Computed values

[r2SCAN, initial state alone] monoclinic Ti(CO3)2 (titanium(IV) carbonate) [#14], element: Ti: mean initial-state E_B(Ti 2p3/2) = 454.48 eV, site-to-site spread (max − min) of Ti 2p3/2 binding energies in the initial-state approximation = 0.00 eV
[r2SCAN, initial state alone] monoclinic Ti3GeO8 [#10], element: Ti: mean initial-state E_B(Ti 2p3/2) = 454.18 eV, site-to-site spread (max − min) of Ti 2p3/2 binding energies in the initial-state approximation = 0.02 eV